DFT results

[HSE06] rhombohedral Y-Ni-Zn compound YNiZn₄ (space group R3m), in the unit cell of YPdZn₄: lowest optical-branch frequency at the BZ center (negative for an imaginary mode) = 59.49 cm⁻¹
[r2SCAN] tetragonal Ba₂Pb₂P₂O (space group I4/mmm): density of electronic states g(E) within roughly 0.2 eV on either side of the Fermi level = 0.118 states/eV per atom
[PBEsol] tetragonal Zr-Ag compound ZrAg₂ (space group I4/mmm): density of electronic states g(E) within roughly 0.2 eV on either side of the Fermi level = 0.547 states/eV per atom, mean Fermi speed = 2.477 10⁵ m/s, isotropically averaged Drude plasma energy = 2.263 eV, Drude plasma frequency for light polarized in the basal plane = 2.504 eV, ħω_p,c = 1.680 eV, bulk resistivity × MFP, directional mean = 30.89 10⁻¹⁶ Ω m²
[PBEsol] Tl2BaSn2Te4 (space group C2/m): mean atomic volume = 34.5 Å³ per atom